AgBiCr2O8 (silver bismuth chromium oxide) in P-3m1 by r2SCAN + SOC -> valence-band spin splitting 0.00 meV, k-linear spin-splitting coefficient of the valence band 0.00 eV Å, conduction-band spin splitting 0.00 meV, conduction band spin splitting parameter α_c 0.00 eV Å
C6H10ClN3 in C2/c by r2SCAN + SOC -> valence-band spin splitting 0.00 meV, k-linear spin-splitting coefficient of the valence band 0.00 eV Å, conduction-band spin splitting 0.00 meV, conduction band spin splitting parameter α_c 0.00 eV Å
Ag3TaTe2Se2 in Cmm2 by r2SCAN + SOC -> valence-band spin splitting 19 meV, k-linear spin-splitting coefficient of the valence band 0.33 eV Å, conduction-band spin splitting 21 meV, conduction band spin splitting parameter α_c 0.35 eV Å
TeSe2O6 in P21/c by r2SCAN + SOC -> valence-band spin splitting 0.00 meV, k-linear spin-splitting coefficient of the valence band 0.00 eV Å, conduction-band spin splitting 0.00 meV, conduction band spin splitting parameter α_c 0.00 eV Å